Simulation summary

| Crystal | System | Method | Remark | Result |
|---|---|---|---|---|
| non-crystalline In–Ga–Zn oxide with [In]:[Ga]:[Zn] = 1:4:1 | O atom (bonded to 2 Ga and 1 Zn; 2.90 Å from the defect) at interstitial H (charge +1; as a hydroxyl; nearest metals Zn at 2.4 Å, Ga at 2.5 Å, Ga at 2.5 Å, In at 2.7 Å and In at 2.8 Å) | LAK on r²SCAN geometries | such values missed their lab check; a learned potential made the glass | nuclear quadrupole coupling constant C_Q of ¹⁷O 4.97 MHz |
| amorphous In-Ga-O with In:Ga = 1:5 | O atom (bonded to 3 Ga at 1.86 to 1.93 Å), sample 3, generated by quenching, no defect introduced | LAK on r²SCAN geometries | such values missed their lab check; a learned potential made the glass | nuclear quadrupole coupling constant C_Q of ¹⁷O 5.79 MHz |
| amorphous In-Ga-Zn oxide (In:Ga:Zn = 2:3:1) | O atom (of a hydroxyl; neighbours Zn at 2.02 Å (which has 4 O), In at 2.19 Å (6 O), In at 2.25 Å (6 O); H at 1.017 Å; 1.02 Å from the defect) at interstitial H (charge +1; as a hydroxyl; nearest metals Ga at 2.5 Å, In at 2.6 Å, Zn at 2.7 Å, In at 2.8 Å and Ga at 2.8 Å) | r²SCAN | such values missed their lab check; a learned potential made the glass | nuclear quadrupole coupling constant C_Q of ¹⁷O -3.47 MHz; η (EFG) 0.34 |
| amorphous In-Zn oxide (In:Zn = 1:5) | O atom (bonded to 3 In and 1 Zn at 2.18 to 2.24 Å), defect-free, quenched sample 3 | r²SCAN with semicore states | such values missed their lab check; a learned potential made the glass | nuclear quadrupole coupling constant C_Q of ¹⁷O -1.18 MHz |
| non-crystalline In–Ga–Zn oxide with [In]:[Ga]:[Zn] = 4:1:1 | O atom (bonded to 2 In and 2 Ga; 2.57 Å from the defect) at an O vacancy holding one H (charge +1; as H on metal; the missing O was bonded to 3 In; nearest metals In at 2.1 Å, In at 2.3 Å, In at 2.5 Å, In at 3.1 Å and In at 3.2 Å) | LAK on r²SCAN geometries | such values missed their lab check; a learned potential made the glass | nuclear quadrupole coupling constant C_Q of ¹⁷O -3.11 MHz |
| amorphous In-Ga-O with In:Ga = 1:2 | O atom (bonded to 4 Ga at 1.86 to 2.21 Å), sample 8, generated by quenching, no defect introduced | r²SCAN with semicore states | such values missed their lab check; a learned potential made the glass | nuclear quadrupole coupling constant C_Q of ¹⁷O 2.72 MHz |
| non-crystalline In–Ga–Zn oxide with [In]:[Ga]:[Zn] = 2:1:3 | O atom (bonded to 1 In and 2 Ga; 1.85 Å from the defect) at an O vacancy (charge +2; the missing O was bonded to 2 Ga and 1 Zn; nearest metals Ga at 1.4 Å, Zn at 2.2 Å, Ga at 2.5 Å, Zn at 2.7 Å and Zn at 2.8 Å) | HSE06 on r²SCAN geometries | such values missed their lab check; a learned potential made the glass; includes a lasting rearrangement of the glass | nuclear quadrupole coupling constant C_Q of ¹⁷O 5.24 MHz |
| amorphous Ga-Zn-O with Ga:Zn = 5:1 | O atom (bonded to 3 Ga at 1.85 to 1.90 Å) (the higher in coupling of 2 such), sample 3, generated by quenching, no defect introduced | LAK on r²SCAN geometries | such values missed their lab check; a learned potential made the glass | nuclear quadrupole coupling constant C_Q of ¹⁷O 5.82 MHz |